Crystal & Symmetry & System & Theory & Remark & Result \\
\hline
Mg-Ag-Cu compound Mg₅Ag₄Cu & P4/mmm & neutral Ag monovacancy (8-fold site), relative to the pure elements, supercell of 40 atoms & BEEF-vdW & doubtful: it includes the strain energy of another functional's geometry & energy of formation 0.76 eV \\
Na₄NiTeO₆ & P-1 & neutral Na monovacancy (site 5 of 5), relative to the pure elements, supercell of 48 atoms & r²SCAN+rVV10 & - & energy of formation 3.39 eV \\
Ag-Cu compound Ag₅Cu₄ & Fmmm & - & optPBE-vdW & - & average DOS within approximately ±0.2 eV of the Fermi level 0.277 states/eV per atom \\
Ag-Au-Pd-Sn compound AgAuPdSn & P3m1 & (11-20)-oriented surface, 4.6 Å thick film & r²SCAN+D3(BJ)+SOC & - & calculated electronic band gap 0.00 eV \\